DFT results

At the DFT-LDA level, B11 TiCu ((001) biaxial strain, ε = +0.75%) shows a density of states within about 0.2 eV of the Fermi level of 0.612 states/eV per atom, a mean Fermi velocity of 3.867 10⁵ m/s, an energy relative to the unstrained cell of 0.932 meV/atom and a mean in-plane stress, positive in tension of 1.484 GPa.
According to DFT (PBE), Ta2Mo3Co3 (Amm2) (at 6 GPa) has a density of states within about 0.2 eV of the Fermi level of 1.227 states/eV per atom.
According to DFT (PBEsol), CoNiSi4 (P4/mmm, No. 123) ((001) biaxial strain, ε = -4.5%) has a density of states within about 0.2 eV of the Fermi level of 0.172 states/eV per atom, an energy relative to the unstrained cell of 37.55 meV/atom and a mean in-plane stress, positive in tension of -10.96 GPa.
At the WC level, zincblende GaBi (under uniaxial strain of -0.8% in the [001] direction) (remark: doubtful: the k-mesh, or the interpolation on it, may be too coarse) shows a density of states within about 0.2 eV of the Fermi level of 0.117 states/eV per atom.